[rev-vdW-DF2] surface reaction cyclo[C(CHC)CH(O)CHCHCH](ads) → cyclo[C(CHC)CH(O)CHCCH](ads) + H(ads) on Rh(100): dTS(C-H), breaking bond = 1.70 Å, magnitude of the imaginary frequency at the transition state in the rigid-slab approximation = 810 cm^-1, net QTAIM charge on the adsorbate in the transition state = -1.05 e, zero-point vibrational energy correction to the forward reaction barrier = -0.23 eV